First-principles data

r2SCAN meta-GGA predicts that the (110) Cu1 Si4 Zr2 surface (Cmcm, #63) (Zr termination above Si, Si and Cu) has a mean tensile surface stress (τ11 + τ22)/2 of 0.8 N/m. r2SCAN meta-GGA gives the (010) surface of RbSbBrF3 (P-1) (ending in F over Rb) a mean tensile surface stress (τ11 + τ22)/2 of 0.1 N/m. r2SCAN meta-GGA predicts that the (100) surface of Co2TaGa (Fm-3m) (ending in half a plane of Co over TaGa) has a mean tensile surface stress (τ11 + τ22)/2 of 3.5 N/m. r2SCAN meta-GGA gives the (100) surface of Au2Al (Pnnm) (ending in half a plane of Au over half a plane of Au and Au) a mean tensile surface stress (τ11 + τ22)/2 of 2.6 N/m. r2SCAN meta-GGA gives the (0001) Co2 Ga2 Ge1 surface (P-3m1, #164) (Ga termination above Co) a mean tensile surface stress (τ11 + τ22)/2 of 2.7 N/m. r2SCAN meta-GGA predicts that the (100) As1 Pr1 Se1 surface (P4/nmm, #129) (a half layer of As1 Pr1 Se1 termination above As1 Pr1 Se1) has a mean tensile surface stress (τ11 + τ22)/2 of 0.7 N/m. r2SCAN meta-GGA gives the (131) surface of LiLa4CuO8 (Cmmm) (ending in half a plane of O over 2 La) a mean tensile surface stress (τ11 + τ22)/2 of 0.5 N/m. r2SCAN meta-GGA predicts that the (01-18) surface of Pb2O3 (R-3) (ending in Pb over half a plane of O, half a plane of O, Pb, half a plane of O, Pb, half a plane of O, Pb, 2 O and Pb) has a mean tensile surface stress (τ11 + τ22)/2 of 0.0 N/m. r2SCAN meta-GGA predicts that the (10-10) Ga3 Sb3 Y10 surface (P-62m, #189) (GaSb termination above 2 Y) has a mean tensile surface stress (τ11 + τ22)/2 of 1.0 N/m. r2SCAN meta-GGA gives the (101) Ge1 Ni1 Pd1 surface (P4/nmm, #129) (Pd termination above Ni) a mean tensile surface stress (τ11 + τ22)/2 of -0.3 N/m. r2SCAN meta-GGA gives the (101) surface of D022 NbAl3 (I4/mmm) (ending in half a plane of Al over Al and Nb) a mean tensile surface stress (τ11 + τ22)/2 of 1.7 N/m. r2SCAN+rVV10 predicts that the (010) Au1 Ga1 Te2 surface (Ibam, #72) (Te termination above AuGa) has a mean tensile surface stress (τ11 + τ22)/2 of 0.3 N/m.